The (100) surface of MgSc2Ge2 in P4/mbm (13.9 Å film) was studied in HSE, where its electronic density of states near the Fermi level (within about 0.2 eV) equals 0.228 states/eV per atom.